Calculated properties

(101) surface of α-cristobalite SiO2 with 4.9 Q³ silanols per nm², reaction O-Ge(OEt)3* + Se(SiMe3)2 → O-Ge(OEt)2(Se(SiMe3))* + SiMe3(OEt) (ligand swap with a co-reactant; following O-H* + Ge(OEt)4 → O-Ge(OEt)3* + EtOH; the grafted Ge is bonded to one O of the surface), 1.63 nm² cell
functional: r2SCAN+rVV10
calculated gap of the thin slab with its surface states (before the step): 5.97 eV
calculated gap of the thin slab with its surface states (at the transition state): 4.19 eV
calculated gap of the thin slab with its surface states (after the step, with any gaseous product gone): 4.84 eV

gas-phase abstraction pathway from SiH2Cl2 + F to SiHCl2 + HF
functional: CCSD(T)//ωB97X-D3(BJ)
reaction enthalpy at 298 K: -179.9 kJ/mol